Computed values

gaseous PMe2(NEt2)⁺, doublet, cation of: (diethylamino)dimethylphosphine
functional: ωB97X-D3(BJ)
center-to-ligand P-C separation: 1.800 Å
distance between P and N: 1.643 Å
C-P-C bond angle: 109 °
θ(C–P–N): 109 °

bare RuAl(110) surface, C atom (in C11H22HfN3; bonded to 3 H and N; one of 6 alike) of reacted HfCp(NMe2)3 (split into C11H22HfN3 (on Al and Ru) and H (on Ru)), coverage = 1.00/nm2
functional: r2SCAN ΔSCF on r2SCAN+rVV10 geometries
remark: not checked against measurements; other products may be lower
work-function-corrected C 1s BE shift (adsorbate-free surface Φ added) relative to C coordinated to 3 H and one N in tris(dimethylamino)cyclopentadienylhafnium vapor: -0.78 eV
initial-state part of the C 1s shift (relative to C bonded to 3 H and N in gaseous HfCp(NMe2)3, after adding the adsorbate-free surface's work function): 1.24 eV
final-state (screening) part of the C 1s shift (relative to C bonded to 3 H and N in gaseous HfCp(NMe2)3, after adding the adsorbate-free surface's work function): -2.02 eV

H-transfer step from adsorbed CH3C(CH)OH to the Ru(10-11) surface, CH3C(CH)OH* → CH2C(CH)OH* + H*
functional: optB88-vdW//rev-vdW-DF2
remark: not checked against measurements
energy change of the surface reaction, each species adsorbed on its own: -0.24 eV

Si0.5Ge0.5(100)-(2×1):Cl surface (one Cl on each dimer atom) with 6.5 O per nm² then adsorbed, removal of one surface atom as GeO(g), cell area 1.23 nm²
functional: rev-vdW-DF2//r2SCAN+rVV10
remark: not checked against measurements; a rebuilt layer, which a real surface needn't reach; an upper bound; one random arrangement of the alloy
energy cost of removal at the easiest site found, with any ligands abstracted from the surface: 2.22 eV

gaseous RuI4
functional: PBE0-D3(BJ)
energy of the quintet relative to the singlet: 21.3 kJ/mol
energy of the triplet relative to the singlet: 23.7 kJ mol⁻¹

CNH2* on Si-terminated NiSi2(111)
functional: rev-vdW-DF2
adsorbate net charge from Bader charge analysis: -1.05 e
adsorption-induced work function shift Δφ for a surface area of 1.15 nm² per adsorbate: -0.53 eV
maximum harmonic vibrational wavenumber of the adsorbate: 3510 1/cm

Ag (Fm-3m), free-standing (100) slab, 1.23 nm thick,, conduction along [011] at 300 K, 6 atomic planes thick
functional: r2SCAN
remark: not checked against measurements
ballistic conductance per unit width: 13.6 G₀/nm
area-specific ballistic conductance G_bal/A: 0.854 ×10¹⁵ S/m²
ratio of ballistic conductance per cross-sectional area to that of the bulk: 0.942
σ/σ_bulk (same constant τ): 0.893

aqueous [Ce(HO2)(H2O)6]²⁺, square antiprismatic, doublet, ligand bound by 1 O and 1 OH, protonated at coordinated O; ligand, in any protonation state: peroxide
functional: B3LYP-D4/C-PCM with 12 explicit outer waters
Ce–O(ligand) distance (mean): 2.353 Å
mean bond length from Ce to the ligand's OH: 2.562 Å
average Ce–OH₂ bond length: 2.584 Å
no. of H-bonds donated to outer H₂O: 13
count of accepted hydrogen bonds from outer-sphere water: 4

aqueous conversion of [In(C2O4)(H2O)4]⁺ (octahedral, singlet, ligand bound by 2 carboxyl O) to [In(C2O4)(H2O)5]⁺ (pentagonal bipyramidal, singlet, ligand bound by 2 carboxyl O), balanced by liquid water; ligand, in any protonation state: oxalate
functional: ωB97M-V/SMD//B3LYP-D4 with 12 explicit outer waters and a learned potential's vibrations
remark: not checked against measurements; unsure by about 10 kJ/mol
standard Gibbs free energy change at 25 °C: 23.0 kJ mol⁻¹

polar orthorhombic HfO2 (space group 29) with a cation-site Zr fraction of 25%, no applied stress, one quasirandom Hf24Zr8O64 supercell, single-domain homogeneous reversal by way of the T phase (P4_2/nmc)
functional: r2SCAN+rVV10
remark: not checked against measurements
ΔEsw (switching barrier): 73.5 meV per formula unit
energy difference between the reversed and initial states at fixed dopant positions: -0.1 meV per formula unit
spontaneous polarization Ps (half the switched charge along c): 53.8 μC/cm2

cyclo[CH2CH2CH2CHCH] on Si-terminated IrSi(011) (axes b < a < c)
functional: rev-vdW-DF2
remark: this method missed its lab check
chemisorption or physisorption energy (negative if bound): -1.23 eV
reaction energy of formation from gaseous CH4 and gaseous H2: 3.58 eV

single gas-phase pair of neutral B and Sr atoms, collision treated classically, repulsive wall only, lowest state found, as a function of relative translational energy
functional: scalar-relativistic CCSD(T)
remark: not checked against measurements
momentum transfer cross-section σmt at a collision energy of 100 eV: 2.54 Å²
momentum transfer cross-section σmt at a collision energy of 300 eV: 1.36 Å²
momentum transfer cross-section σmt at a collision energy of 1000 eV: 0.591 Å²
momentum transfer cross-section σmt at a collision energy of 3000 eV: 0.242 Å²

interstitial O in a stack of monoclinic HfO2(010) between Mo(110) electrodes with 5.6 more O per nm², 9.4×10¹³ defects/cm² in monoclinic HfO2, 6.4 Å from the electrode's outermost atomic layer at interface 1
functional: HSE06
remark: one site in one model; the defect moves or rebonds away from this site; includes a wider rearrangement of the stack; a lone defect's would differ; only one void was searched; not checked against measurements
ΔEf at the gate-electrode Fermi level, O2 molecules as reference: -1.78 eV

dissociation of cyclo[CH2CH2CH2CHCHCH]* into chd* and H* on the Mo(321) surface, chd: 1,3-cyclohexadiene
functional: harmonic transition-state theory on r2SCAN+rVV10//rev-vdW-DF2
remark: the same calculation in rev-vdW-DF2 missed its lab check on barriers
lg(k_fwd/s⁻¹) at 200 °C: 10.0
lg(k_fwd/s⁻¹) at 300 °C: 10.6
lg(k_fwd/s⁻¹) at 400 °C: 11.0
log10 of the reverse rate coefficient in s⁻¹ per surface site at 300 °C, for unit coverages of the reacting species: 4.0

amorphous InGaZnO4 of low density (4.75 g/cm³), O atom (bonded to 1 In, 2 Ga and 1 Zn; 2.97 Å from the defect) at an O vacancy (charge +2; the missing O was bonded to 1 In, 1 Ga and 2 Zn; nearest metals Zn at 2.0 Å, Ga at 2.1 Å, Zn at 2.1 Å, In at 2.9 Å and Zn at 3.1 Å)
functional: HSE06 on r2SCAN geometries
remark: such values missed their lab check; a learned potential made the glass
¹⁷O NMR quadrupolar coupling parameter C_Q: -3.77 MHz

F-transfer step from adsorbed AlF2 to the Ir(111) surface, AlF2* → AlF* + F*
functional: RPBE//rev-vdW-DF2
remark: this method puts whole depositions too far uphill
energy change of the surface reaction, each species adsorbed on its own: 1.07 eV

the first transition state in the aqueous cleavage of the Si-N bond of Si(NH2)3-NHSi(OH)3 (a cluster model of silicon nitride) by acid hydrolysis with H3O⁺, 3 further explicit waters, etchant at 1 mol/L, associative path; at this point: Si-O forms
functional: ωB97M-V/SMD//B3LYP-D4
WBI(Si–N_leaving): 0.79
net atomic charge of the silicon centre from intrinsic atomic orbitals: 1.76 e
IAO atomic charge on the departing N atom: -1.21 e
Wiberg bond index of the forming Si–O bond: 0.13

gas-phase reaction V(nPr)4 → V(nPr)3 + nPr
functional: ωB97M-V//PBE0-D3(BJ)
bond dissociation enthalpy at 298 K: 183.7 kJ mol⁻¹
free energy change ΔG for the reaction at 298 K, 1 bar: 128 kJ mol⁻¹
free energy change ΔG for the reaction at 500 K, 1 bar: 87 kJ mol⁻¹
free energy change ΔG for the reaction at 700 K, 1 bar: 46 kJ mol⁻¹

a-SiO2/a-InGaZnO4 interface with a nearby oxygen vacancy, 3.1 Å into the amorphous InGaZnO4 from interface 2, total charge 0, reaction: the O vacancy + H2 → 2 H on its cations
functional: r2SCAN
remark: one path at one site in one model; an end point may not be fully relaxed; more than one step, with one saddle converged; the path dips below its start; the reactants have a lower arrangement; not checked against measurements
energy barrier from the initial state to the transition state: 0.13 eV

adsorbed HBr on clean GaAs(110), coverage 0.74 per nm², reacted: split into Br (on Ga) and H (on As), 1 Br-H bond opened
functional: rev-vdW-DF2//r2SCAN+rVV10
remark: the same calculation in r2SCAN+rVV10 missed its lab check; other products may be lower
E_ads for reactive adsorption from the gas phase (negative if exothermic): -1.08 eV

amorphous SiO2 with 4.1 OH per nm², etch step (*O)SiF3 + HBr(g) → *OH + SiBrF3(g) (HBr breaking the last Si-O back bond; once the site has reacted with 2 HF), at the Si that starts bonded to F at 1.56, F at 1.57, F at 1.57 and O at 1.60 Å, whose 1.60 Å bond breaks, 1.45 nm² cell
functional: transition-state theory on HSE06-D3(BJ)//r2SCAN+rVV10
remark: r2SCAN+rVV10 missed its lab check on barriers; a lower path may exist; one patch of a glass that a learned potential made; one site of one small amorphous model; the surface is metastable, as it has a lower form
log10 of the reaction rate per free site in s⁻¹ from the gas phase at 1 Torr and 25 °C: -13.7
log10 of the reaction rate per free site in s⁻¹ from the gas phase at 1 Torr and 250 °C: -7.0
log10 of the reaction rate per free site in s⁻¹ from the gas phase at 1 Torr and 600 °C: -3.4
log10(k/s⁻¹) for barrier crossing from the adsorbed state at 25 °C: -10.0
log10(k/s⁻¹) for barrier crossing from the adsorbed state at 250 °C: -0.7
log10(k/s⁻¹) for barrier crossing from the adsorbed state at 600 °C: 4.2

bimolecular gas-phase exchange GaF3 + BH3 → GaHF2 + BH2F
functional: ωB97X-D3(BJ)
distance between the Ga and F atoms of the reacting bond in the first reactant: 1.73 Å
Mayer bond order of the first reactant's reacting gallium–fluorine bond: 1.06
Hirshfeld charge of Ga in the first reactant: 0.83 e
length of the reacting B–H bond in the second reactant: 1.20 Å
Mayer bond order of the reacting B-H bond in the second reactant: 0.98
q(B) (Hirshfeld, second reactant): 0.18 e

gaseous GeH(OMe)2⁻, singlet, anion of: hydridodimethoxogermanium
functional: ωB97X-D3(BJ)
ZPE: 2.432 eV

M-phase (P21/c) Hf0.5Zr0.5O2 (111) film with 5 layers of metal ions and vacuum on both sides, layer-by-layer Hf/Zr alternation, 2 O-to-NH substitution(s) per surface in a 49 Å² cell
functional: r2SCAN+rVV10
remark: the same calculation in HSE06 missed its lab check; sensitive to the arrangement of H; the k-mesh can miss a band edge
IP (bulk VBM, average of both sides): 6.31 eV